First-principles data

At the r²SCAN level, Tb3Ir2Ge3 (Cmcm) shows an unscreened plasma energy of the conduction electrons of 3.01 eV, a minimum unscreened plasma energy over polarizations of 2.36 eV, a lowest plasmon energy of 16.17 eV, a solar energy absorption of an opaque layer of 50 %, a visible transmittance T_vis at a film thickness of 10 nm of 34 % and a spectral width of the hyperbolic regime of 0.00 eV.
According to r²SCAN, Ca3Ag8Bi (R3m) has an unscreened plasma energy of the conduction electrons of 2.97 eV, a minimum unscreened plasma energy over polarizations of 2.62 eV, a lowest plasmon energy of 9.13 eV, a plasmonic quality factor −ε1/ε2 at 633 nm of 0.69, a solar energy absorption of an opaque layer of 33 % and a visible transmittance T_vis at a film thickness of 10 nm of 32 %.
At the r²SCAN+rVV10 level, Y2ZnBi4 (P-4m2) shows an unscreened plasma energy of the conduction electrons of 4.90 eV, a minimum unscreened plasma energy over polarizations of 2.77 eV, a lowest plasmon energy of 14.18 eV, a solar energy absorption of an opaque layer of 43 %, a visible transmittance T_vis at a film thickness of 10 nm of 23 % and a spectral width of the hyperbolic regime of 0.00 eV.
According to r²SCAN, PdPt2Bi2 (R-3m) has an unscreened plasma energy of the conduction electrons of 6.72 eV, a minimum unscreened plasma energy over polarizations of 5.22 eV, a lowest plasmon energy of 13.32 eV, a plasmonic quality factor −ε1/ε2 at 633 nm of 0.69, a solar energy absorption of an opaque layer of 30 % and a visible transmittance T_vis at a film thickness of 10 nm of 26 %.
At the r²SCAN level, ZrTi2W (P4/mmm) shows an unscreened plasma energy of the conduction electrons of 4.95 eV, a minimum unscreened plasma energy over polarizations of 4.04 eV, a lowest plasmon energy of 18.66 eV, a plasmonic quality factor −ε1/ε2 at 633 nm of 0.15, a solar energy absorption of an opaque layer of 39 % and a visible transmittance T_vis at a film thickness of 10 nm of 23 %.
At the r²SCAN+rVV10 level, 3R-Ta2CS2 (R-3m) shows an unscreened plasma energy of the conduction electrons of 4.22 eV, a minimum unscreened plasma energy over polarizations of 1.58 eV, a lowest plasmon energy of 1.89 eV, a photon-energy span of the clear window above the plasmon of 0.00 eV, a solar energy absorption of an opaque layer of 51 % and a visible transmittance T_vis at a film thickness of 10 nm of 59 %.
At the r²SCAN level, SrCaAuZn (Amm2) shows an unscreened plasma energy of the conduction electrons of 4.06 eV, a minimum unscreened plasma energy over polarizations of 3.09 eV, a lowest plasmon energy of 3.92 eV, a photon-energy span of the clear window above the plasmon of 0.00 eV, a plasmonic quality factor −ε1/ε2 at 633 nm of 1.3 and a solar energy absorption of an opaque layer of 32 %.
At the r²SCAN level, Sc6Rh5Al7 (P63/mcm) shows an unscreened plasma energy of the conduction electrons of 2.03 eV, a minimum unscreened plasma energy over polarizations of 1.72 eV, a lowest plasmon energy of 16.82 eV, a plasmonic quality factor −ε1/ε2 at 633 nm of 0.32, a solar energy absorption of an opaque layer of 42 % and a visible transmittance T_vis at a film thickness of 10 nm of 29 %.
According to r²SCAN, SrCo2Al9 (P6/mmm) has an unscreened plasma energy of the conduction electrons of 3.32 eV, a minimum unscreened plasma energy over polarizations of 2.92 eV, a lowest plasmon energy of 15.08 eV, a solar energy absorption of an opaque layer of 45 %, a visible transmittance T_vis at a film thickness of 10 nm of 14 % and a spectral width of the hyperbolic regime of 0.12 eV.
At the r²SCAN level, Ca2Ru5Ga9 (I4/mmm) shows an unscreened plasma energy of the conduction electrons of 2.13 eV, a minimum unscreened plasma energy over polarizations of 1.95 eV, a lowest plasmon energy of 17.16 eV, a solar energy absorption of an opaque layer of 50 %, a visible transmittance T_vis at a film thickness of 10 nm of 21 % and a spectral width of the hyperbolic regime of 0.00 eV.
According to r²SCAN, CaIn5Al (P4/mmm) has an unscreened plasma energy of the conduction electrons of 6.77 eV, a minimum unscreened plasma energy over polarizations of 6.59 eV, a lowest plasmon energy of 11.52 eV, a plasmonic quality factor −ε1/ε2 at 633 nm of 1.4, a solar energy absorption of an opaque layer of 21 % and a visible transmittance T_vis at a film thickness of 10 nm of 23 %.
According to r²SCAN, Ni5Ir4Si4 (I4/m) has an unscreened plasma energy of the conduction electrons of 3.76 eV, a minimum unscreened plasma energy over polarizations of 3.68 eV, a lowest plasmon energy of 23.30 eV, a plasmonic quality factor −ε1/ε2 at 633 nm of 0.18, a solar energy absorption of an opaque layer of 40 % and a visible transmittance T_vis at a film thickness of 10 nm of 24 %.